First-principles data

Within rev-vdW-DF2//r²SCAN+rVV10, the reaction I(g) → I(surface) on initially bare Cu(100), after adsorbing 1.0 I per nm² (1.01 nm² cell) (remark: r2SCAN+rVV10 missed its lab check) is found to have a ΔE_r averaged over coverage from 0 to this value of -3.00 eV.
The reaction O(surface) + F2(g) → 2 F(surface) + 1/2 O2(g) on rearranged form of fluorinated rutile TiO2(110), with terminal F and bridging F, after replacing 0.9 O per nm² by 2 F each (surface unit cell of 1.15 nm²) was studied in HSE06//r²SCAN+rVV10 (remark: not checked against measurements; sensitive to the slab's thickness), where its ΔE_r averaged over coverage from 0 to this value equals -4.09 eV.
The reaction N(g) → N(surface) on initially bare Al(110), after adsorbing 8.9 N per nm² (0.90 nm² cell) was studied in r²SCAN+rVV10 (remark: this method missed its lab check; a rebuilt layer, which a real surface needn't reach), where its ΔE_r averaged over coverage from 0 to this value equals -6.80 eV.
Within r²SCAN+rVV10, the reaction S(surface) + 1/2 O2(g) → O(surface) + 1/2 S2(g) on O-doped monolayer MoS₂, O substituting for S at 2.9 nm⁻² (surface unit cell of 1.40 nm²) (remark: not checked against measurements) is found to have a ΔE_r averaged over coverage from 0 to this value of -0.50 eV.
Within HSE06//r²SCAN+rVV10, the reaction HF(g) → HF(surface, split or whole) on originally adsorbate-free Si(100) with buckled dimer rows in p(2×2) order, with 5.1 HF nm⁻² added by adsorption (surface unit cell of 1.18 nm²) (remark: r2SCAN+rVV10 missed its lab check on metals; a rebuilt layer, which a real surface needn't reach) is found to have a ΔE_r averaged over coverage from 0 to this value of -2.46 eV and a coverage-averaged reaction energy, 3.4 nm⁻² → this coverage of -1.39 eV.
Within RPBE//r²SCAN+rVV10, the reaction 1/2 F2(g) → F(surface) on clean RuAl(110) surface after uptake of 1.0 F atoms/nm² (surface unit cell of 1.00 nm²) (remark: r2SCAN+rVV10 missed its lab check; r2SCAN+rVV10's magnetism here may be an artefact) is found to have a ΔE_r averaged over coverage from 0 to this value of -3.11 eV.
Within RPBE//r²SCAN+rVV10, the reaction NH2(surface) + HBr(g) → Br(surface) + NH3(g) on AlN(0001) with 75% of the surface Al atoms terminated by NH₂ and 25% by NH₃, after replacement of 1.0 NH₂/nm² with Br (surface unit cell of 1.00 nm²) (remark: not checked against measurements; the polar slab has an unscreened field) is found to have a ΔE_r averaged over coverage from 0 to this value of -0.78 eV.
Within RPBE//r²SCAN+rVV10, the reaction H(g) → H(surface) on initially clean Ru(0001) after adsorption of 4.0 H atoms per nm² (surface unit cell of 0.76 nm²) (remark: r2SCAN+rVV10 missed its lab check) is found to have a ΔE_r averaged over coverage from 0 to this value of -2.75 eV.
Within HSE06//r²SCAN+rVV10, the reaction HCl(g) → HCl(surface, split or whole) on initially clean monoclinic HfO₂(1̄11) with 5.3 HCl per nm² adsorbed (surface unit cell of 1.31 nm²) (remark: not checked against measurements; a rebuilt layer, which a real surface needn't reach) is found to have a ΔE_r averaged over coverage from 0 to this value of -1.38 eV and a coverage-averaged reaction energy, 3.1 nm⁻² → this coverage of -0.99 eV.
Within rev-vdW-DF2//r²SCAN+rVV10, the reaction N(surface) + 3/2 F2(g) → 3 F(surface) + 1/2 N2(g) on initially bare β-Si3N4(10-10), after replacing 2.3 N per nm² by 3 F each (1.32 nm² cell) (remark: not checked against measurements; a rebuilt layer, which a real surface needn't reach) is found to have a ΔE_r averaged over coverage from 0 to this value of -14.25 eV.
Within r²SCAN+rVV10, the reaction HCl(g) → Cl(surface) + 1/2 H2(g) on TiN(111), with a full layer of O in the places of the next N, after adsorbing 9.7 Cl per nm² (0.93 nm² cell) (remark: not checked against measurements; a rebuilt layer, which a real surface needn't reach) is found to have a ΔE_r averaged over coverage from 0 to this value of -0.61 eV.
Within rev-vdW-DF2//r²SCAN+rVV10, the reaction HF(g) → HF(surface, split or whole) on fluorinated α-Al2O3(0001), with 15.3 bridging F per nm², after adsorbing 0.7 HF per nm² (1.37 nm² cell) (remark: not checked against measurements) is found to have a ΔE_r averaged over coverage from 0 to this value of -0.12 eV.
The reaction O(surface) + 2 HF(g) → 2 F(surface) + H2O(g) on F-substituted a-InGaZnO₄ (initially bare, 6.0 O nm⁻² replaced, 2 F for each) (surface unit cell of 1.16 nm²) was studied in RPBE//r²SCAN+rVV10 (remark: not checked against measurements; one patch of a glass that a learned potential made), where its ΔE_r averaged over coverage from 0 to this value equals -1.21 eV and its coverage-averaged reaction energy, 3.4 nm⁻² → this coverage equals -0.95 eV.
The reaction OH(surface) + 1/2 Cl2(g) → Cl(surface) + 1/2 O2(g) + 1/2 H2(g) on α-cristobalite SiO₂(101) carrying 4.9 Q3 silanols per nm², with 0.6 OH per nm² exchanged for Cl (surface unit cell of 1.63 nm²) was studied in HSE06//r²SCAN+rVV10 (remark: not checked against measurements), where its ΔE_r averaged over coverage from 0 to this value equals 1.80 eV.
Within RPBE//r²SCAN+rVV10, the reaction O(surface) + 2 HF(g) → 2 F(surface) + H2O(g) on reconstruction of the F-bearing fluorinated (1̄11) facet of m-ZrO₂, with 4.5 O removed per nm² and 2 F put in place of each (surface unit cell of 1.33 nm²) (remark: not checked against measurements; a rebuilt layer, which a real surface needn't reach) is found to have a ΔE_r averaged over coverage from 0 to this value of -0.96 eV and a coverage-averaged reaction energy, 3.0 nm⁻² → this coverage of -0.97 eV.
The reaction HF(g) → HF(surface, split or whole) on Si₀.₅Ge₀.₅(100)-(2×1), each dimer atom carrying one H, after 3.3 HF per nm² have adsorbed (surface unit cell of 1.23 nm²) was studied in r²SCAN+rVV10 (remark: this method missed its lab check on metals; a rebuilt layer, which a real surface needn't reach; one random arrangement of the alloy), where its ΔE_r averaged over coverage from 0 to this value equals -1.33 eV and its coverage-averaged reaction energy, 2.4 nm⁻² → this coverage equals -1.03 eV.